{"compound": "Al₂NiBe₂GeO₈", "space_group": "Pmc2₁, No. 26", "method": "r2SCAN+U", "bulk modulus [GPa]": 220}
{"compound": "Cs₂Ge₂O₃", "space_group": "I2₁3, No. 199", "method": "r2SCAN+rVV10", "bulk modulus [GPa]": 34}
{"compound": "Bi₄Ca₁₂K₃Se₃I₃Br₆", "space_group": "Pm3̄n, No. 223", "method": "r2SCAN", "bulk modulus [GPa]": 29}
{"compound": "V2Mo2O11", "space_group": "P21/m", "method": "r2SCAN", "bulk modulus [GPa]": 45}
{"compound": "ordered GaSb₀.₇₅As₀.₂₅", "space_group": "I4̄2m, No. 121", "method": "r2SCAN+rVV10", "bulk modulus [GPa]": 60}
{"compound": "BiAlTeO6", "space_group": "Pna21", "method": "r2SCAN", "bulk modulus [GPa]": 158}
{"compound": "Pt₃IrSi₂", "space_group": "P4̄m2, No. 115", "method": "r2SCAN", "bulk modulus [GPa]": 245}
{"compound": "KTa3Si6N12", "space_group": "P-62m", "method": "r2SCAN", "bulk modulus [GPa]": 110}
{"compound": "Rh2ZnAl", "space_group": "Fm-3m", "method": "r2SCAN", "bulk modulus [GPa]": 208}
{"compound": "Zr₃KN₄", "space_group": "R3̄m, No. 166", "method": "r2SCAN+rVV10", "bulk modulus [GPa]": 161}
{"compound": "OsSi2", "space_group": "Cmce", "method": "r2SCAN", "bulk modulus [GPa]": 221}
{"compound": "CeHf6O9N3", "space_group": "P1", "method": "r2SCAN", "bulk modulus [GPa]": 191}
{"compound": "GaHfRu₂", "space_group": "Fm3̄m, No. 225", "method": "r2SCAN", "bulk modulus [GPa]": 214}
{"compound": "Sr₃Te₂Br₂", "space_group": "R3̄m, No. 166", "method": "r2SCAN+rVV10", "bulk modulus [GPa]": 27}
{"compound": "ordered Hg₀.₂₅Cd₀.₇₅Te", "space_group": "I4̄2m, No. 121", "method": "r2SCAN+rVV10", "bulk modulus [GPa]": 43}
{"compound": "Ti₂ScN₃", "space_group": "Immm, No. 71", "method": "r2SCAN", "bulk modulus [GPa]": 266}